PBEsol gives the (101) face of MnFe2F8 (I-42m) (thickness t = 4.3 Å) (remark: not the ground state) a work function of 6.52 eV.

WC gives the (100) face of In5Sn2Bi4 (P2/m) (thickness t = 8.3 Å) a work function of 3.90 eV.